Calculated properties

| Formula | Space group | System | Functional | Remark | Result |
|---|---|---|---|---|---|
| O₂_i molecule in a-In-Ga-Zn-O at an In:Ga:Zn atomic ratio of 2:1:2 | - | at a site beside a void where it rests at charge 0 as a triplet O2 molecule, with O bonded to no metal, and O bonded to no metal | r2SCAN | a learned potential made the glass; not checked against measurements, and a related check on crystals missed; one site in one model | transition level below conduction band (0/-1) 0.19 eV |
| gas-phase reaction [LuH3]2 → 2 LuH3 | - | - | CCSD(T)//PBE0-D3(BJ) | not checked against measurements | dissociation enthalpy at 298 K 260.8 kJ/mol |
| monoclinic (P21/c) ZrO2 with Sb on 18.8% of the cation sites and compensating vacancies on 4.69% of the O sites | - | stress-free, one quasi-random Zr26Sb6O61 cell | r2SCAN+rVV10 | not checked against measurements | energy relative to the polar Pca21 phase 7.3 meV per formula unit |
| bare W(110) versus amorphous Si3N4 with 4.3 NH2 and 4.3 NH per nm² | - | initial uptake of HfCl4 after the inhibitor trimethoxy(phenyl)silane (100 Pa; a layer with a one-molecule gap in each cell wherever it stays), precursor at 10 Pa | transition-state theory on rev-vdW-DF2//r2SCAN+rVV10 (no better than guessing on published processes) | this method missed its lab check on sticking probabilities; first steps on ideal surfaces, not a film's selectivity; one patch of a glass that a learned potential made; the slab has a lower form; this approach missed its lab check on selectivity; uptake on Si3N4 may be too high; uptake on W(110) may be too high | log10 of the uptake rate on W(110) over that on Si3N4 (150 °C) 0.0; log10 of the uptake rate on W(110) over that on Si3N4 (250 °C) 0.0; log10 of the uptake rate on W(110) over that on Si3N4 (350 °C) 0.0 |
| interstitial H near the interface of amorphous Al2O3 on β-Ga2O3(-201) | - | 1.1 Å into the amorphous Al2O3 from interface 2, bonded to 1 O at charge +1, bonded to 1 Ga at charge -1 | HISS | one site in one model; a metastable level in HSE06; the H stays a proton, with its electrons on the stack's own atoms; the same calculation in HSE06 missed its lab check | transition level above valence band of β-Ga2O3 (0/-1) 3.31 eV |
| α-quartz SiO₂ | No. 154 | hydrogen–oxygen defect pair (Hᵢ–Oᵢ), charge -1, atom: O with 2 Si at 1.58 to 1.72 Å, part of the defect | r2SCAN ΔSCF | such values missed their lab check | core-level O 1s binding-energy shift (relative to the perfect crystal) -2.65 eV; initial-state part of the O 1s shift (relative to the perfect crystal) -2.49 eV; final-state (screening) part of the O 1s shift (relative to the perfect crystal) -0.16 eV |
| amorphous InGaZnO_x (In/Ga/Zn molar ratio 1/2/1) | - | O atom (bonded to 2 In, 1 Ga and 1 Zn; 2.81 Å from the defect) at an O vacancy holding one H (charge +1; as H on metal; the missing O was bonded to 1 In, 1 Ga and 1 Zn; nearest metals Ga at 1.8 Å, In at 2.1 Å, Zn at 2.5 Å, Ga at 2.8 Å and Zn at 3.4 Å) | LAK on r2SCAN geometries | such values missed their lab check; a learned potential made the glass | quadrupole coupling C_Q of ¹⁷O -2.02 MHz |
| Ti–N bond scission in TiF₃-NH₂ (oxidized Ti nitride surface cluster) by aqueous HF in the presence of H₃O⁺ | - | 3 further explicit waters, etchant at 1 mol/L, its parts already together, a path on which the metal first binds the new group | PBE0-D3(BJ)/SMD//B3LYP-D4 | this method missed its lab check; the metal has fewer neighbors than in many solids, so may react far more easily than its film; the metal may hold too few waters; ωB97M-V's barriers on metals are below measured ones | Gibbs energy barrier at 25 °C (largest rise from the reactants or any minimum reached first) 62.4 kJ/mol; log10 of the Eyring rate per bond in s⁻¹ (25 °C, 1 mol/L of preassociated etchant) 1.9 |